YNi4Zn8 [C2/m], C_i^{0}, periodic cell with 26 atoms by r2SCAN -> largest displacement of a host atom 0.432 Å
Ca3Ag2Al9 [C2/m], Ca_i^{0}, periodic cell with 28 atoms by r2SCAN -> largest displacement of a host atom 2.936 Å
Ba2ScTaO6 [Amm2], O_i^{0}, periodic cell with 30 atoms by r2SCAN -> largest displacement of a host atom 0.695 Å
Cd2STe [R3m], neutral Cu interstitial, 48-atom cell by r2SCAN -> largest displacement of a host atom 0.125 Å
Ti3Al2 [R-3m], neutral C interstitial, 35-atom cell by r2SCAN -> largest displacement of a host atom 0.296 Å
Ti5VAlC3 [R3m], neutral vanadium self-interstitial, periodic cell with 40 atoms by PBEsol -> largest displacement of a host atom 1.671 Å
SrPbSe2 [R-3m], O_i^{0}, periodic cell with 28 atoms by r2SCAN -> largest displacement of a host atom 0.364 Å
Rb2PdF3Cl [Amm2], neutral Pd interstitial, 28-atom cell by r2SCAN -> largest displacement of a host atom 0.383 Å
TaNb2WSe8 [Pmm2], O_i^{0}, periodic cell with 24 atoms by r2SCAN+D3(BJ) -> largest displacement of a host atom 0.606 Å
TaW7 [R-3m], B_i^{0}, periodic cell with 32 atoms by r2SCAN -> largest displacement of a host atom 0.360 Å
Cd3Zn5S5Se3 [Cm], neutral Cu interstitial, 32-atom cell by r2SCAN -> largest displacement of a host atom 0.299 Å
Zr5In3 [P63/mcm], O_i^{0}, periodic cell with 32 atoms by r2SCAN -> largest displacement of a host atom 0.080 Å
SrMg3Ag2 [P6/mmm], Ag_i^{0}, periodic cell with 36 atoms by r2SCAN -> largest displacement of a host atom 0.486 Å
La2ZrPd9 [P4/mmm], La_i^{0}, periodic cell with 24 atoms by r2SCAN -> largest displacement of a host atom 0.624 Å
Sn5Ge7 [P3m1], Cu_i^{0}, periodic cell with 36 atoms by r2SCAN -> largest displacement of a host atom 0.551 Å
Y2HfN3 [P-3m1], neutral C interstitial, 24-atom cell by r2SCAN -> largest displacement of a host atom 0.700 Å